formula, symmetry, system, theory, result
HfO8Ti3, "Cm, monoclinic", +2% (100) biaxial strain, GW (G0W0 from PBE), theoretical VBM–CBM gap 3.7 eV
Au2CuSn4, C2/m, -, PET-OMat-S (machine-learned potential), V/N 24 Å^3/atom